DFT results

We ran HSE06 on orthorhombic PbLuCuSe3 [Cmcm] and found that its calculated electronic band gap is 1.85 eV.
When Ca2CoIr3 [R-3m] is calculated with HSE06, the calculated electronic band gap is 0.00 eV.
We ran HSE06 on trigonal Sr3Cu2Zn2As4 [P-3m1] and found that its calculated electronic band gap is 0.51 eV.
When LiH2Cl [Amm2] is calculated with HSE06, the calculated electronic band gap is 7.79 eV.
When tetragonal Rb2Cu2MnS4 [P42/mcm] is calculated with r2SCAN, the calculated electronic band gap is 0.00 eV.
When C12H14Cl2N4Pd2 [P21/c] is calculated with HSE06, the calculated electronic band gap is 2.02 eV.
We ran r2SCAN on monoclinic Sc3MgC [C2/m] and found that its calculated electronic band gap is 0.00 eV.
We ran HSE06 on orthorhombic Cs2In2As2O7 [Imm2] and found that its calculated electronic band gap is 4.02 eV.
We ran r²SCAN+rVV10 on C10H17N5O5 [P21] and found that its calculated electronic band gap is 4.29 eV.
When Na3La5Cl18 [P-6] is calculated with HSE06, the calculated electronic band gap is 5.74 eV.
We ran r²SCAN+U on orthorhombic NaMg2VF8 [Cmmm] and found that its calculated electronic band gap is 1.83 eV.
When monoclinic Se2Br [C2/m] is calculated with HSE06, the calculated electronic band gap is 1.28 eV.
We ran r²SCAN+rVV10 on monoclinic C10H16N2O4 [P21/c] and found that its calculated electronic band gap is 3.23 eV.
We ran HSE06 on trigonal CeThNi2Ge2 [P-3m1] and found that its calculated electronic band gap is 0.00 eV.
When monoclinic Pr6Ti2O6S7 [P21/m] is calculated with HSE06 (remark: 4f levels left out), the calculated electronic band gap is 2.02 eV.
When monoclinic Ba6As2ON [P21/c] is calculated with HSE06, the calculated electronic band gap is 0.00 eV.
We ran HSE06 on trigonal NaAgCu2Se2 [P-3m1] and found that its calculated electronic band gap is 0.50 eV.
When Li3Nb6O11 [P-3m1] is calculated with r2SCAN, the calculated electronic band gap is 0.00 eV.
When tetragonal KLiZnS2 [I-4m2] is calculated with HSE06, the calculated electronic band gap is 3.67 eV.
When monoclinic C9H9BrO3 [P21] is calculated with HSE06, the calculated electronic band gap is 4.60 eV.
When CdZnTe2 [Cm] is calculated with GW (G0W0@r²SCAN), the calculated electronic band gap is 2.04 eV.
When La2ZnNiO6 [C2/m] is calculated with r²SCAN+U, the calculated electronic band gap is 1.14 eV.
When triclinic C9H11CdClN6O [P-1] is calculated with HSE06, the calculated electronic band gap is 4.50 eV.
When YPt2Al3 [P6/mmm] is calculated with r2SCAN, the calculated electronic band gap is 0.00 eV.
We ran HSE06 on orthorhombic HoSI [Pmmn] (remark: 4f levels left out) and found that its calculated electronic band gap is 3.47 eV.
When triclinic Cs2RbPa3S8 [P1] is calculated with HSE06, the calculated electronic band gap is 0.79 eV.
We ran HSE06 on trigonal ScThI6 [P-31m] and found that its calculated electronic band gap is 1.44 eV.
When orthorhombic CaLa3S4 [Cmmm] is calculated with r2SCAN, the calculated electronic band gap is 0.00 eV.
We ran r2SCAN on monoclinic Cu2HfSeS2 [C2/m] and found that its calculated electronic band gap is 0.77 eV.
We ran HSE06 on tetragonal Y2SnTe [I41/amd] and found that its calculated electronic band gap is 0.00 eV.
We ran HSE06 on monoclinic SrHfV2O8 [C2/m] and found that its calculated electronic band gap is 4.61 eV.
When monoclinic C4H9N7 [P21/m] is calculated with HSE06, the calculated electronic band gap is 6.46 eV.